Simulation summary

We ran HSE06 on a substitutional Ba impurity at the In site in bixbyite indium oxide (Ia3̄, #206) (Wyck. 8a, frac. coords. 0 0 0) (remark: further charges may be stable) and found that its zero phonon line (electron capture at charge 0) is 1.82 eV, its relaxation energy (electron capture at charge 0) is 1.06 eV, its mean phonon energy (electron capture at charge 0) is 53 meV, its lower bound on the Huang Rhys factor (electron capture at charge 0) is 20.0, its classical barrier to nonradiative capture (electron capture at charge 0) is 0.14 eV and its emission peak if radiative (electron capture at charge 0) is 0.76 eV.
We ran r2SCAN on a self-trapped electron in Sr2TaN3 (Cmc21) (remark: no self-trapped carrier was found) and found that its trapping energy is 0.00 eV.
When a random alloy of Cu2CdSi0.375Ge0.625S4 (Pmn21) is calculated with HSE06, the calculated band gap is 1.89 eV.
When a (131) slab of C₅Hf₆ (C2/m, #12) (top layer C5Hf6, then C5Hf6) is calculated with r2SCAN, the surface energy is 2.00 J/m2.
We ran r2SCAN+rVV10 with HSE06 band edges on interstitial H in Cd₂HgMgS₄ (I4̄2m, #121) (remark: further charges may be stable) and found that its transition level above valence band (+1/-1) is 2.14 eV and its transition level below conduction band (+1/-1) is 0.08 eV.
We ran r2SCAN with HSE06 band edges on F vacancy in ZnSnF6 (R-3) and found that its unpaired electrons (charge +1) is 0.00, its unpaired electrons (charge 0) is 1 and its unpaired electrons (charge -1) is 0.00.
When Nᵢ diffusion in corundum alumina (charge state -3) is calculated with HSE06, the migration barrier (in all three dimensions) is 2.43 eV.
When an O self-interstitial in hafnon (hafnium silicate) is calculated with r2SCAN with HSE06 band edges (remark: further charges may be stable), the transition level above valence band (+1/0) is 0.94 eV, the transition level below conduction band (+1/0) is 6.30 eV, the transition level above valence band (0/-1) is 3.14 eV, the transition level below conduction band (0/-1) is 4.11 eV, the transition level above valence band (-1/-2) is 3.14 eV and the transition level below conduction band (-1/-2) is 4.10 eV.
When the neutral S vacancy in S₃Ta₂ (P6₃22, #182) (S-rich regime) is calculated with r2SCAN, the unrelaxed formation energy is 4.33 eV and the change of net moment is 0.0 μB.
We ran r2SCAN with HSE06 band edges on the Mg vacancy in MgSSeZn (P3m1, #156) and found that its emission width at 300 K (electron capture at charge -1) is 0.35 eV.
We ran r2SCAN with HSE06 band edges on a substitutional La impurity at the Ca site in anorthite (CAS2) (P1̄, #2) (crystallographic site 2i, (x, y, z) = (0.19, 0.08, 0.08)) (remark: further charges may be stable) and found that its unpaired electrons (charge +1) is 0.00 and its unpaired electrons (charge 0) is 1.
We ran r2SCAN+rVV10 on a neutral Al vacancy in CuAlCr4Te8 (F-43m) (Al-rich) and found that its defect formation energy is 1.57 eV.
We ran r2SCAN+U on a (110) slab of cesium cobaltinitrite (Fm3̄, #202) (top layer O (out of N₂O), then 2 O, 2 N (out of N₂O) and O) and found that its outer atoms move out from slab middle (O) is -0.14 Å.
When a self-trapped hole polaron in ordered In₀.₇₅Al₀.₂₅Sb (P4̄3m, #215) is calculated with r2SCAN+rVV10 (remark: no self-trapped carrier was found), the trapping energy is 0.00 eV.
We ran r2SCAN with HSE06 band edges on interstitial H in LiO₂Ta (P6₃/mmc, #194) (growth conditions giving the lowest defect formation energy) (remark: further charges may be stable) and found that its formation energy with Fermi level in mid gap is 2.78 eV.
When the (010) surface of TmNiGa2 (Cmcm) (ending in Tm over 2 Ga) is calculated with r2SCAN, the work function is 3.14 eV.
We ran r2SCAN with HSE06 band edges on a Si self-interstitial in LiN₃Si₂ (Cmc2₁, #36) and found that its transition level above valence band (-1/-2) is 4.23 eV, its transition level below conduction band (-1/-2) is 2.28 eV, its transition level above valence band (-2/-3) is 5.62 eV and its transition level below conduction band (-2/-3) is 0.88 eV.
We ran r2SCAN with HSE06 band edges on a substitutional Cr impurity at the Sc site in In₂O₉Sc₄ (P3̄c1, #165) (Wyckoff position 4d (1/3, 2/3, 0.31)) and found that its transition level above valence band (0/-1) is 4.94 eV and its transition level below conduction band (0/-1) is 0.49 eV.
We ran r2SCAN on a (001) slab of S₂Sc₄Si (Cmcm, #63) (top layer a half layer of ScSi, then Sc) and found that its work function is 3.57 eV.
We ran r2SCAN on a (001) slab of As₃BrO₆Pb₂ (P2₁/m, #11) (top layer Br, then As) and found that its calculated gap at face is 3.70 eV.
We ran HSE06 on a (111) slab of C₂₂H₂₄CuN₄O₄ (P1̄, #2) (top layer H, then a half layer of H, a half layer of H and NH, from the bulk band edges) and found that its electron affinity is 1.61 eV.
When Arᵢ diffusion in β-gallium oxide (charge state 0) is calculated with r2SCAN (remark: this method missed its lab check), the migration barrier (along [0 1 0]) is 0.31 eV.
When Ge₂SeSnTe₂ (Cmc2₁, #36) is calculated with r2SCAN+rVV10, the exfoliation energy is 12.7 meV/Å², the exfoliation energy is 75 meV/atom and the exfoliation energy from a better stacking is 22.9 meV/Å².
We ran HSE06 on a substitutional N impurity at the O site in rock-salt strontium oxide (Fm3̄m, #225) and found that its transition level above valence band (+1/0) is 1.11 eV, its transition level below conduction band (+1/0) is 3.69 eV, its transition level above valence band (0/-1) is 2.57 eV and its transition level below conduction band (0/-1) is 2.22 eV.